Computed values

Formula  Space group  System  Theory  Remark  Result  lab value
Ge3As2Se6  R-3m  (01-111) surface, ending in Se over Ge3As2Se4  r2SCAN+rVV10  -  isotropic surface stress f (tensile positive) -0.5 N/m  -
barium trisulfide  P2_12_12  -  r2SCAN+rVV10  -  energy above the ground-state hull 59 meV/atom; atomization energy per atom 4.13 eV/atom; volumetric mass density 3.66 g/cm³  BaS3 (P-421m): density 3.94 g/cm³
CaGe4O9  C2  Li substitutional on Ca  r2SCAN with HSE06 band edges  -  N_unpaired (q = +2) 1; N_unpaired (q = +1) 0.00; N_unpaired (q = 0) 1; N_unpaired (q = -1) 0.00  -
calcium ferrite-type strontium indate  -  In-on-Sr antisite defect  DD-RSH-CAM  further charges may be stable  (1+/0) charge transition level above the VBM 3.79 eV; (1+/0) charge transition level below the CBM 0.81 eV; (0/1-) charge transition level above the VBM 3.95 eV; (0/1-) charge transition level below the CBM 0.65 eV  -
SrGe2B2O8 (001)  Pnma  terminated by SrO3 over 2 B  r²SCAN  -  Δz of surface Sr (positive away from the slab center) -0.05 angstrom  -
Sc-Mg-Au compound ScMg3Au2  Pmc2_1  (001) slab, terminated by Mg over Au  r²SCAN  -  work function 3.65 eV  -
barium nickel cobalt oxide BaNiCo3O8  R-3m  (10-11) slab, terminated by 2 O over BaCo2  r²SCAN  -  work function 5.46 eV  -
barium strontium bismuth oxide Ba2Sr2Bi2O  I4/mmm  Ba interstitial migration, ion charge: 2, path: the easiest  r2SCAN+rVV10 on a learned potential's paths  -  migration barrier 1.04 eV  -